Calculated properties

When the complex formed by a Ge dopant on an Al site and the Al vacancy in 2H-AlN (charge -1, spin 1/2, about Cs symmetry, nucleus: N with 3 Al at 1.79 to 1.80 Å, 3.4 Å from the atom with the most spin, mean of 2 alike) is calculated with HSE, the principal component of A(¹⁴N) with the smallest absolute value is 1.72 MHz, the intermediate-magnitude principal value of the ¹⁴N hyperfine tensor is 1.75 MHz, the ¹⁴N HFC tensor principal value of greatest magnitude is 7.75 MHz and the core contribution to A_iso(¹⁴N) is -1.88 MHz.